compound, method, result
PtSTe/PtSeTe van der Waals heterostructure, HSE06 with r2SCAN's spin-orbit shift, calculated lower sheet's gap 1.13 eV; calculated upper sheet's gap 1.23 eV
MoxW1−xSe2 (x = 0.5)/WS2 van der Waals heterostructure, HSE06 with r2SCAN's spin-orbit shift, calculated lower sheet's gap 2.04 eV; calculated upper sheet's gap 1.76 eV
HfSSe on MoTeSe, HSE06 with r2SCAN's spin-orbit shift, calculated lower sheet's gap 1.59 eV; calculated upper sheet's gap 1.41 eV
SrFI/MoSTe van der Waals heterostructure, HSE06 with r2SCAN's spin-orbit shift, calculated lower sheet's gap 1.49 eV; calculated upper sheet's gap 5.42 eV
MoxW1−xTe2 (x = 0.5)/GaTe van der Waals heterostructure, HSE06 with r2SCAN's spin-orbit shift, calculated lower sheet's gap 2.11 eV; calculated upper sheet's gap 1.29 eV
LaOBr/arsenene van der Waals heterostructure, HSE06 with r2SCAN's spin-orbit shift, calculated lower sheet's gap 2.12 eV; calculated upper sheet's gap 5.54 eV
InOBr/ZrSeS van der Waals heterostructure, HSE06 with r2SCAN's spin-orbit shift, calculated lower sheet's gap 1.38 eV; calculated upper sheet's gap 3.65 eV
Bi2Te3 on In2Se3-down, HSE06 with r2SCAN's spin-orbit shift, calculated lower sheet's gap 1.50 eV
PtTeS/PdS2 van der Waals heterostructure, HSE06 with r2SCAN's spin-orbit shift, calculated lower sheet's gap 2.21 eV; calculated upper sheet's gap 1.23 eV
ZrSeS/MoTe2 van der Waals heterostructure, HSE06 with r2SCAN's spin-orbit shift, calculated lower sheet's gap 1.37 eV; calculated upper sheet's gap 1.38 eV
PdSe2 on SnS2, HSE06 with r2SCAN's spin-orbit shift, calculated lower sheet's gap 2.46 eV; calculated upper sheet's gap 2.25 eV
ZrS2/ZrSe2 van der Waals heterostructure, HSE06 with r2SCAN's spin-orbit shift, calculated lower sheet's gap 1.08 eV; calculated upper sheet's gap 1.98 eV
PbI2 on WSe2, HSE06 with r2SCAN's spin-orbit shift, calculated lower sheet's gap 1.72 eV; calculated upper sheet's gap 2.54 eV
PtS2/MoxW1−xS2 (x = 0.25) van der Waals heterostructure, HSE06 with r2SCAN's spin-orbit shift, calculated lower sheet's gap 2.05 eV; calculated upper sheet's gap 2.62 eV
PtSe2/WSeTe van der Waals heterostructure, HSE06 with r2SCAN's spin-orbit shift, calculated lower sheet's gap 1.49 eV; calculated upper sheet's gap 1.74 eV
PtSe2 on BiOI, HSE06 with r2SCAN's spin-orbit shift, calculated lower sheet's gap 2.01 eV; calculated upper sheet's gap 1.74 eV
ZrSe2/GaSe van der Waals heterostructure, HSE06 with r2SCAN's spin-orbit shift, calculated lower sheet's gap 2.98 eV; calculated upper sheet's gap 1.08 eV
antimonene/PtS2 van der Waals heterostructure, HSE06 with r2SCAN's spin-orbit shift, calculated lower sheet's gap 2.62 eV; calculated upper sheet's gap 1.47 eV
BiOCl on ZnPS3, HSE06 with r2SCAN's spin-orbit shift, calculated lower sheet's gap 3.43 eV; calculated upper sheet's gap 3.51 eV
GaSe/PbI2 van der Waals heterostructure, HSE06 with r2SCAN's spin-orbit shift, calculated lower sheet's gap 2.54 eV; calculated upper sheet's gap 2.98 eV
In2Se3-tet/WTe2 van der Waals heterostructure, HSE06 with r2SCAN's spin-orbit shift, calculated lower sheet's gap 1.14 eV; calculated upper sheet's gap 1.50 eV
WSTe/MoTe2 van der Waals heterostructure, HSE06 with r2SCAN's spin-orbit shift, calculated lower sheet's gap 1.37 eV; calculated upper sheet's gap 1.65 eV
CdI2/HfSSe van der Waals heterostructure, HSE06 with r2SCAN's spin-orbit shift, calculated lower sheet's gap 1.41 eV; calculated upper sheet's gap 3.12 eV
LaOCl/BiTeI van der Waals heterostructure, HSE06 with r2SCAN's spin-orbit shift, calculated lower sheet's gap 1.17 eV; calculated upper sheet's gap 5.90 eV